DFT results

Si(001)-(2×1):H surface, apart from the reacting sites, reaction PH2* + H* → PH* + H2(g) (elimination from an adsorbed fragment; the group's H leaves with the other site's H, and its P atom bonds to that site) at neighbouring atoms of two dimers in one row (Si-PH2 and Si-H), slab model with a 2.36 nm² lateral cell / r2SCAN+rVV10 / formed P-Si bond length in the final state (FS): 2.40 Å